DFT results

At the DFT (PBEsol) level, a neutral vacant Nb site (VNb) in orthorhombic FKNb2O6Sr [Immm, no. 71] (relative to the pure elements, supercell of 44 atoms) shows an E_form of 12.52 eV. According to mBEEF, trigonal BeCdTe3Zn [P3m1, no. 156] has a hole conductivity effective mass (directional harmonic mean) of 0.305 m0.